Calculated properties

At the LDA level, MoSSe bilayer (SeMoS/SMoSe from the bottom) at the half-way registry between AbA BcB and AbA CaC (P⊥ = 4 GPa, sites bottom → top, anions uppercase) (remark: not checked against measurements) shows a relative enthalpy ΔH with respect to AbA BcB stacking of 47.68 meV per unit cell and an interlayer spacing d (between the facing atomic planes) of 2.671 Å.